Calculated properties

We ran DFT-HSE06 on Pd in an interstitial position (Pd$_{\mathrm{i}}$) in gallium(III) arsenide (with the pure elements as reservoirs) (remark: a lower state may be missing; a hybrid suits this metal reservoir poorly; not checked against measurements) and found that its formation energy ΔE$_{f}$ with the Fermi level at the center of the bandgap is 0.97 eV, its q minimizing the formation energy E$_{f}$(q) at E$_{F}$ = E$_{g}$/2 above the VBM is 0.00 e and its formation energy (charge 0, Fermi level at VBM) is 0.97 eV.